Calculated properties

## monoclinic Y2MoO6(010)/hexagonal WS2(0001) heterojunction
r²SCAN+rVV10 with HSE06 band edges results
VBO (Y2MoO6 − WS2): -2.25 eV
CBO (Y2MoO6 − WS2): -0.419 eV

## orthorhombic BaNb2O6(010)/cubic La2Hf2O7(110) heterojunction
r²SCAN+rVV10 with HSE06 band edges results
VBO (BaNb2O6 − La2Hf2O7): -0.291 eV
CBO (BaNb2O6 − La2Hf2O7): -1.85 eV

## orthorhombic SrZnO2(001)/rhombohedral La4Ti3O12(0001) heterojunction
r²SCAN+rVV10 with HSE06 band edges results
VBO (SrZnO2 − La4Ti3O12): 0.231 eV
CBO (SrZnO2 − La4Ti3O12): -0.409 eV

## Fm-3m CdF2(111) on P21/m PbTi3O7(001)
r²SCAN+rVV10 with HSE06 band edges results
VBO (CdF2 − PbTi3O7): -3.03 eV
CBO (CdF2 − PbTi3O7): -1.09 eV

## cubic NaCl(100)/cubic PbTiO3(100) heterojunction, lattice match 2
r²SCAN+rVV10 with HSE06 band edges results
VBO (NaCl − PbTiO3): -1.22 eV
CBO (NaCl − PbTiO3): 2.75 eV

## rock-salt KF(100)/ferroelectric orthorhombic ZrO2(100) heterojunction
r²SCAN+rVV10 with HSE06 band edges results
VBO (KF − ZrO2): -1.91 eV
CBO (KF − ZrO2): 0.993 eV

## tetragonal MgF2(110)/rhombohedral CdCl2(0001) heterojunction
r²SCAN+rVV10 with HSE06 band edges results
VBO (MgF2 − CdCl2): -2.82 eV
CBO (MgF2 − CdCl2): 1.94 eV

## antifluorite Li2O(111)/rhombohedral LaAlO3(0001) heterojunction
r²SCAN+rVV10 with HSE06 band edges results
VBO (Li2O − LaAlO3): 2.13 eV
CBO (Li2O − LaAlO3): 3.55 eV

## c-BN(100)/cubic CoAl2O4(100) heterojunction
r²SCAN+rVV10 with HSE06 band edges results
VBO (BN − CoAl2O4): 0.469 eV
CBO (BN − CoAl2O4): 1.17 eV

## rock-salt LiI(100)/cubic RbH(100) heterojunction
r²SCAN+rVV10 with HSE06 band edges results
VBO (LiI − RbH): -1.11 eV
CBO (LiI − RbH): -0.0500 eV

## rhombohedral ZnSnF6(01-12)/hexagonal GaN(11-20) heterojunction
r²SCAN+rVV10 with HSE06 band edges results
VBO (ZnSnF6 − GaN): -2.51 eV
CBO (ZnSnF6 − GaN): 0.619 eV

## cubic SrF2(111)/hexagonal CdS(0001)B heterojunction, lattice match 3
r²SCAN+rVV10 with HSE06 band edges results
VBO (SrF2 − CdS): -3.99 eV
CBO (SrF2 − CdS): 2.89 eV

## orthorhombic MgGeN2(010)/monoclinic ScAl3N4(010) [wurtzite (11-20)] heterojunction
r²SCAN+rVV10 with HSE06 band edges results
VBO (MgGeN2 − ScAl3N4): 0.0398 eV
CBO (MgGeN2 − ScAl3N4): -0.834 eV

## olivine-type BeAl2O4(101)/cubic GaP(100) heterojunction
r²SCAN+rVV10 with HSE06 band edges results
VBO (BeAl2O4 − GaP): -3.75 eV
CBO (BeAl2O4 − GaP): 2.44 eV

## orthorhombic PtF4(100)/rhombohedral Al2O3(0001) heterojunction
r²SCAN+rVV10 with HSE06 band edges results
VBO (PtF4 − Al2O3): -1.03 eV
CBO (PtF4 − Al2O3): -5.92 eV

## trigonal GaPO4(10-10)/rhombohedral Ga2O3(01-12) heterojunction, lattice match 2
r²SCAN+rVV10 with HSE06 band edges results
VBO (GaPO4 − Ga2O3): -2.19 eV
CBO (GaPO4 − Ga2O3): -0.114 eV